| compound | space group | system | method | remark | result |
|---|---|---|---|---|---|
| BiPdSbO6 | #163 | - | r2SCAN+SOC | The undoped crystal's own electrons and holes change the coefficient by 10 μV/K or more up to 10¹⁸ per cm³ at 900 K, and the second set's often at heavier doping and lower temperature too. Those values hang on the gap, and on giving electrons and holes the same relaxation time. r2SCAN usually makes a gap too narrow. HSE06 gives these bands a gap of 2.10 eV | conductivity-to-relaxation-time ratio (undoped, a direction, 900 K) 0.0032 ×10¹⁸ per Ω m s; σ_c/τ (undoped, 900 K) 0.0062 ×10¹⁸ per Ω m s |
| Zn2TeSe | R3m | - | r2SCAN+rVV10 and r2SCAN | - | stiffness matrix element C11 101 GPa; stiffness matrix element C12 39.7 GPa; stiffness matrix element C13 34.4 GPa; stiffness matrix element C33 109 GPa; stiffness matrix element C44 23.4 GPa; stiffness matrix element C14 -9.5 GPa |
| TaV2O6 | #1 | - | r2SCAN+U and HSE06 | - | highest infrared-active longitudinal optical mode frequency 918 cm^-1 |
| YBO3 (yttrium borate) | #2 | at 300 K | r²SCAN | - | lattice thermal conductivity κ_L of an individual 100 nm crystallite along the a axis 3.1 W m⁻¹ K⁻¹; κ_L ∥ b (within one 100 nm grain) 3.1 W m⁻¹ K⁻¹; c-axis lattice thermal conductivity of a single 100 nm grain 2.9 W m⁻¹ K⁻¹ |
| InTaO4 (indium tantalate) | #12 | n-type conduction | r2SCAN+SOC | - | maximum PF/τ at 300 K 3.3 ×10¹⁰ W/(m K² s); maximum PF/τ at 600 K 8.4 ×10¹⁰ W/(m K² s); maximum PF/τ at 900 K 14 ×10¹⁰ W/(m K² s) |
| Ba4GeI4 | #12 | - | r2SCAN+rVV10 | - | average on-site IFC (Ba) 56 N/m; average on-site IFC (Ge) 63 N/m; average on-site IFC (I) 31 N/m |
| CaPd(BO3)2 | #148 | n-type conduction | HSE06+SOC | - | maximum PF/τ at 300 K 23 ×10¹⁰ W/(m K² s); maximum PF/τ at 600 K 30 ×10¹⁰ W/(m K² s); maximum PF/τ at 900 K 29 ×10¹⁰ W/(m K² s) |
| Nb2O3 (niobium sesquioxide) | #148 | n-type conduction | HSE06+SOC | The electrons are so heavy that they may hop rather than move in bands, which the calculation assumes | thermopower at 300 K for a doping level of 1e+18 cm⁻³ -770 μV K⁻¹; thermopower at 300 K for a doping level of 1e+19 cm⁻³ -574 μV K⁻¹; thermopower at 300 K for a doping level of 1e+20 cm⁻³ -375 μV K⁻¹; thermopower at 300 K for a doping level of 1e+21 cm⁻³ -172 μV K⁻¹ |
| Na2SiO3 (sodium metasilicate) | #36 | - | r²SCAN | - | maximum phonon wavenumber 1108 cm^-1; highest LO phonon frequency at Γ 1108 cm^-1; average phonon frequency 408 cm^-1; Debye temperature θ_D from the average phonon frequency 782 K; largest gap in the phonon spectrum 150 cm^-1; zero-point vibrational energy 75.8 meV/atom |
| D024 HfPt3 | #194 | - | r²SCAN | - | maximum phonon wavenumber 184 cm^-1; average phonon frequency 121 cm^-1; Debye temperature θ_D from the average phonon frequency 233 K; largest gap in the phonon spectrum 0 cm^-1; zero-point vibrational energy 22.6 meV/atom; gravimetric heat capacity at constant volume (298 K) 0.127 J/(g K) |
| Zn2SiF8 | #12 | - | HSE06 | - | high-frequency dielectric constant ε_∞ 2.17; refr. index 1.47; double refraction 0.011; reflectance in the transparent region below the gap 0.037; electronic contribution to the polarizability 7.95 Å³ per formula unit |
| Mg3BN3 (magnesium boron nitride) | #194 | hole-type charge carriers | HSE06+SOC | - | thermopower at 300 K for a doping level of 1e+18 cm⁻³ 716 μV K⁻¹; thermopower at 300 K for a doping level of 1e+19 cm⁻³ 517 μV K⁻¹; thermopower at 300 K for a doping level of 1e+20 cm⁻³ 319 μV K⁻¹; thermopower at 300 K for a doping level of 1e+21 cm⁻³ 124 μV K⁻¹ |